Simulation summary

According to HSE06, monoclinic Na₃BiSb₂Te₆ [C2/m] (remark: doubtful: it includes the strain energy of another functional's geometry) has an enthalpy of mixing ΔH_mix from the R3̄m end members NaBiTe₂ and NaSbTe₂ of 0.563 meV/atom.
According to PBE0, monoclinic Na₃Bi₂SbTe₆ [C2/m] (remark: doubtful: it includes the strain energy of another functional's geometry) has an enthalpy of mixing ΔH_mix from the R3̄m end members NaBiTe₂ and NaSbTe₂ of 0.618 meV/atom.